Crystal, Symmetry, Theory, Result
thallium vanadium sulfide (Tl₃VS₄), I4̄3m, r²SCAN+rVV10, net spin moment 0.0 μ_B/atom
Y₂MnFe₃, R3̄m, r2SCAN meta-GGA, site magnetic moment (max.) 3.36 μ_B; spontaneous magnetization 0.00 T; modulus of the electron spin polarization P(EF) 0.0 %; magnetic energy difference ΔE = E_other − EFM (lowest-energy other order) -27 meV per magnetic atom
CaEuBe₂O₄, I4̄, r2SCAN meta-GGA, site magnetic moment (max.) 6.67 μ_B; spontaneous magnetization 0.96 T; magnetic energy difference ΔE = E_other − EFM (lowest-energy other order) 3 meV per magnetic atom
Co3CrO8H4, R3, r²SCAN+rVV10, site magnetic moment (max.) 2.41 μ_B; spontaneous magnetization 0.33 T; magnetic energy difference ΔE = E_other − EFM (lowest-energy other order) 1 meV per magnetic atom